First-principles data

Hf2Fe5SiB2 [P4/mbm] by r2SCAN meta-GGA → volume 11 Å³/atom
YNi2Si3 [I4/mmm] by r2SCAN meta-GGA → volume 15 Å³/atom